- FeI₄Li, 2D slab: DFT-LDA total magnetic moment per atom 0.00 Bohr magnetons per atom
- orthorhombic NbO₄V in Cmmm, under biaxial strain of -2% in the (100) plane: AM05 total magnetic moment per atom 0.30 Bohr magnetons per atom